Calculated properties

| Formula | Case | Theory | Remark | Result |
|---|---|---|---|---|
| carbon–strontium neutral-atom pair in isolation | energy: CM frame, scattering: classical, potential: repulsive part, state: lowest found | scalar-relativistic Hartree-Fock | not checked against measurements | σ$_m$ at 100 eV 2.57 Å²; σ$_m$ at 300 eV 1.46 Å²; σ$_m$ at 1000 eV 0.658 Å²; σ$_m$ at 3000 eV 0.281 Å² |
| an isolated pair of neutral O and Ni atoms | lowest electronic state found, classical scattering by the repulsive part of the potential, by centre-of-mass energy | scalar-relativistic ωB97M-V | not checked against measurements | σ$_m$ at 100 eV 2.05 Å²; σ$_m$ at 300 eV 1.18 Å²; σ$_m$ at 1000 eV 0.595 Å²; σ$_m$ at 3000 eV 0.264 Å² |
| rubidium–tantalum neutral-atom pair in isolation | energy: CM frame, scattering: classical, potential: repulsive part, state: lowest found | scalar-relativistic LDA | not checked against measurements | σ$_m$ at 100 eV 5.06 Å²; σ$_m$ at 300 eV 3.21 Å²; σ$_m$ at 1000 eV 1.80 Å²; σ$_m$ at 3000 eV 1.00 Å² |
| tellurium–xenon neutral-atom pair in isolation | energy: CM frame, scattering: classical, potential: repulsive part, state: lowest found | scalar-relativistic Hartree-Fock | not checked against measurements | σ$_m$ at 100 eV 6.44 Å²; σ$_m$ at 300 eV 3.98 Å²; σ$_m$ at 1000 eV 2.20 Å²; σ$_m$ at 3000 eV 1.16 Å² |
| xenon–cesium neutral-atom pair in isolation | energy: CM frame, scattering: classical, potential: repulsive part, state: lowest found | scalar-relativistic LDA | not checked against measurements | σ$_m$ at 100 eV 7.03 Å²; σ$_m$ at 300 eV 4.15 Å²; σ$_m$ at 1000 eV 2.21 Å²; σ$_m$ at 3000 eV 1.15 Å² |
| an isolated pair of neutral Co and Te atoms | lowest electronic state found, classical scattering by the repulsive part of the potential, by centre-of-mass energy | scalar-relativistic PBE0 | not checked against measurements | σ$_m$ at 100 eV 4.38 Å²; σ$_m$ at 300 eV 2.79 Å²; σ$_m$ at 1000 eV 1.51 Å²; σ$_m$ at 3000 eV 0.800 Å² |
| an isolated pair of neutral Se and Sr atoms | lowest electronic state found, classical scattering by the repulsive part of the potential, by centre-of-mass energy | scalar-relativistic LDA | not checked against measurements | σ$_m$ at 100 eV 4.68 Å²; σ$_m$ at 300 eV 2.82 Å²; σ$_m$ at 1000 eV 1.48 Å²; σ$_m$ at 3000 eV 0.782 Å² |
| potassium–manganese neutral-atom pair in isolation | energy: CM frame, scattering: classical, potential: repulsive part, state: lowest found | scalar-relativistic Hartree-Fock | not checked against measurements | σ$_m$ at 100 eV 3.41 Å²; σ$_m$ at 300 eV 1.88 Å²; σ$_m$ at 1000 eV 0.966 Å²; σ$_m$ at 3000 eV 0.454 Å² |
| sodium–krypton neutral-atom pair in isolation | energy: CM frame, scattering: classical, potential: repulsive part, state: lowest found | scalar-relativistic Hartree-Fock | not checked against measurements | σ$_m$ at 100 eV 3.38 Å²; σ$_m$ at 300 eV 1.85 Å²; σ$_m$ at 1000 eV 0.910 Å²; σ$_m$ at 3000 eV 0.409 Å² |
| silicon–gallium neutral-atom pair in isolation | energy: CM frame, scattering: classical, potential: repulsive part, state: lowest found | scalar-relativistic LDA | not checked against measurements | σ$_m$ at 100 eV 3.03 Å²; σ$_m$ at 300 eV 1.79 Å²; σ$_m$ at 1000 eV 0.915 Å²; σ$_m$ at 3000 eV 0.425 Å² |
| phosphorus–krypton neutral-atom pair in isolation | energy: CM frame, scattering: classical, potential: repulsive part, state: lowest found | scalar-relativistic r2SCAN | not checked against measurements | σ$_m$ at 100 eV 3.95 Å²; σ$_m$ at 300 eV 2.24 Å²; σ$_m$ at 1000 eV 1.07 Å²; σ$_m$ at 3000 eV 0.502 Å² |
| technetium–platinum neutral-atom pair in isolation | energy: CM frame, scattering: classical, potential: repulsive part, state: lowest found | scalar-relativistic LDA | not checked against measurements | σ$_m$ at 100 eV 4.88 Å²; σ$_m$ at 300 eV 3.34 Å²; σ$_m$ at 1000 eV 2.00 Å²; σ$_m$ at 3000 eV 1.13 Å² |
| an isolated pair of neutral B and Pb atoms | lowest electronic state found, classical scattering by the repulsive part of the potential, by centre-of-mass energy | scalar-relativistic Hartree-Fock | not checked against measurements | σ$_m$ at 100 eV 2.94 Å²; σ$_m$ at 300 eV 1.67 Å²; σ$_m$ at 1000 eV 0.803 Å²; σ$_m$ at 3000 eV 0.360 Å² |
| carbon–niobium neutral-atom pair in isolation | energy: CM frame, scattering: classical, potential: repulsive part, state: lowest found | scalar-relativistic CCSD(T) | not checked against measurements | σ$_m$ at 100 eV 2.43 Å²; σ$_m$ at 300 eV 1.45 Å²; σ$_m$ at 1000 eV 0.675 Å²; σ$_m$ at 3000 eV 0.294 Å² |
| strontium–osmium neutral-atom pair in isolation | energy: CM frame, scattering: classical, potential: repulsive part, state: lowest found | scalar-relativistic CCSD(T) | not checked against measurements | σ$_m$ at 100 eV 4.88 Å²; σ$_m$ at 300 eV 3.25 Å²; σ$_m$ at 1000 eV 1.89 Å² |
| an isolated pair of neutral I and Pt atoms | lowest electronic state found, classical scattering by the repulsive part of the potential, by centre-of-mass energy | scalar-relativistic r2SCAN | not checked against measurements | σ$_m$ at 100 eV 5.71 Å²; σ$_m$ at 300 eV 3.84 Å²; σ$_m$ at 1000 eV 2.24 Å²; σ$_m$ at 3000 eV 1.26 Å² |
| magnesium–chlorine neutral-atom pair in isolation | energy: CM frame, scattering: classical, potential: repulsive part, state: lowest found | scalar-relativistic LDA | not checked against measurements | σ$_m$ at 100 eV 2.82 Å²; σ$_m$ at 300 eV 1.47 Å²; σ$_m$ at 1000 eV 0.682 Å²; σ$_m$ at 3000 eV 0.274 Å² |
| cesium–lutetium neutral-atom pair in isolation | energy: CM frame, scattering: classical, potential: repulsive part, state: lowest found | scalar-relativistic r2SCAN | not checked against measurements | σ$_m$ at 100 eV 5.94 Å²; σ$_m$ at 300 eV 3.72 Å²; σ$_m$ at 1000 eV 2.09 Å²; σ$_m$ at 3000 eV 1.18 Å² |
| neon–platinum neutral-atom pair in isolation | energy: CM frame, scattering: classical, potential: repulsive part, state: lowest found | scalar-relativistic PBE0 | not checked against measurements | σ$_m$ at 100 eV 3.41 Å²; σ$_m$ at 300 eV 2.09 Å²; σ$_m$ at 1000 eV 1.09 Å²; σ$_m$ at 3000 eV 0.540 Å² |
| neon–tungsten neutral-atom pair in isolation | energy: CM frame, scattering: classical, potential: repulsive part, state: lowest found | scalar-relativistic r2SCAN | not checked against measurements | σ$_m$ at 100 eV 3.30 Å²; σ$_m$ at 300 eV 1.95 Å²; σ$_m$ at 1000 eV 1.03 Å²; σ$_m$ at 3000 eV 0.514 Å² |
| an isolated pair of neutral V and I atoms | lowest electronic state found, classical scattering by the repulsive part of the potential, by centre-of-mass energy | scalar-relativistic r2SCAN | not checked against measurements | σ$_m$ at 100 eV 4.75 Å²; σ$_m$ at 300 eV 2.91 Å²; σ$_m$ at 1000 eV 1.49 Å²; σ$_m$ at 3000 eV 0.768 Å² |
| sulfur–niobium neutral-atom pair in isolation | energy: CM frame, scattering: classical, potential: repulsive part, state: lowest found | scalar-relativistic r2SCAN | not checked against measurements | σ$_m$ at 100 eV 3.89 Å²; σ$_m$ at 300 eV 2.37 Å²; σ$_m$ at 1000 eV 1.17 Å²; σ$_m$ at 3000 eV 0.562 Å² |
| phosphorus–lutetium neutral-atom pair in isolation | energy: CM frame, scattering: classical, potential: repulsive part, state: lowest found | scalar-relativistic PBE0 | not checked against measurements | σ$_m$ at 100 eV 3.95 Å²; σ$_m$ at 300 eV 2.43 Å²; σ$_m$ at 1000 eV 1.26 Å²; σ$_m$ at 3000 eV 0.645 Å² |
| scandium–iron neutral-atom pair in isolation | energy: CM frame, scattering: classical, potential: repulsive part, state: lowest found | scalar-relativistic r2SCAN | not checked against measurements | σ$_m$ at 100 eV 2.82 Å²; σ$_m$ at 300 eV 1.77 Å²; σ$_m$ at 1000 eV 0.984 Å²; σ$_m$ at 3000 eV 0.486 Å² |
| an isolated pair of neutral Li and Cs atoms | lowest electronic state found, classical scattering by the repulsive part of the potential, by centre-of-mass energy | scalar-relativistic PBE0 | not checked against measurements | σ$_m$ at 100 eV 2.57 Å²; σ$_m$ at 300 eV 1.28 Å²; σ$_m$ at 1000 eV 0.528 Å²; σ$_m$ at 3000 eV 0.208 Å² |
| an isolated pair of neutral Cr and Sn atoms | lowest electronic state found, classical scattering by the repulsive part of the potential, by centre-of-mass energy | scalar-relativistic Hartree-Fock | not checked against measurements | σ$_m$ at 100 eV 4.67 Å²; σ$_m$ at 300 eV 2.81 Å²; σ$_m$ at 1000 eV 1.45 Å²; σ$_m$ at 3000 eV 0.760 Å² |
| vanadium–lutetium neutral-atom pair in isolation | energy: CM frame, scattering: classical, potential: repulsive part, state: lowest found | scalar-relativistic PBE0 | not checked against measurements | σ$_m$ at 100 eV 3.93 Å²; σ$_m$ at 300 eV 2.53 Å²; σ$_m$ at 1000 eV 1.45 Å²; σ$_m$ at 3000 eV 0.783 Å² |
| carbon–rubidium neutral-atom pair in isolation | energy: CM frame, scattering: classical, potential: repulsive part, state: lowest found | scalar-relativistic MP2 | not checked against measurements | σ$_m$ at 100 eV 2.59 Å²; σ$_m$ at 300 eV 1.45 Å²; σ$_m$ at 1000 eV 0.645 Å²; σ$_m$ at 3000 eV 0.274 Å² |
| oxygen–phosphorus neutral-atom pair in isolation | energy: CM frame, scattering: classical, potential: repulsive part, state: lowest found | scalar-relativistic MP2 | not checked against measurements | σ$_m$ at 100 eV 2.01 Å²; σ$_m$ at 300 eV 1.13 Å²; σ$_m$ at 1000 eV 0.463 Å²; σ$_m$ at 3000 eV 0.184 Å² |
| an isolated pair of neutral Pd and Lu atoms | lowest electronic state found, classical scattering by the repulsive part of the potential, by centre-of-mass energy | scalar-relativistic Hartree-Fock | not checked against measurements | σ$_m$ at 100 eV 4.83 Å²; σ$_m$ at 300 eV 3.21 Å²; σ$_m$ at 1000 eV 1.91 Å²; σ$_m$ at 3000 eV 1.08 Å² |
| isolated neutral Hg–Hg diatomic system | energy: CM frame, scattering: classical, potential: repulsive part, state: lowest found | scalar-relativistic LDA | not checked against measurements | σ$_m$ at 100 eV 6.24 Å²; σ$_m$ at 300 eV 4.11 Å²; σ$_m$ at 1000 eV 2.41 Å²; σ$_m$ at 3000 eV 1.39 Å² |
| magnesium–silver neutral-atom pair in isolation | energy: CM frame, scattering: classical, potential: repulsive part, state: lowest found | scalar-relativistic MP2 | not checked against measurements | σ$_m$ at 100 eV 3.63 Å²; σ$_m$ at 300 eV 2.18 Å²; σ$_m$ at 1000 eV 1.07 Å²; σ$_m$ at 3000 eV 0.510 Å² |